Calculated properties

Cu (copper) (space group Fm-3m), bromine interstitial (Br_i), at 1 bar Br2, assuming no compound formation
functional: r²SCAN+rVV10 on rescaled r²SCAN geometries
remark: not checked against measurements; the small cell strains the interstitial, raising its energy
base-10 logarithm of the solid solubility of bromine at 100 °C in atoms per matrix atom: -79.8
base-10 logarithm of the solid solubility of bromine at 400 °C in atoms per matrix atom: -45.6
base-10 logarithm of the solid solubility of bromine at 800 °C in atoms per matrix atom: -29.7

Ni (space group Fm-3m), Br trapped at a vacancy, ferromagnetic, vacancies in equilibrium, under 1 bar each of HBr and H2, if no compound forms
functional: RPBE
remark: not checked against measurements
base-10 logarithm of the solid solubility of bromine at 100 °C in atoms per matrix atom: -48.1
base-10 logarithm of the solid solubility of bromine at 400 °C in atoms per matrix atom: -28.5
base-10 logarithm of the solid solubility of bromine at 800 °C in atoms per matrix atom: -19.3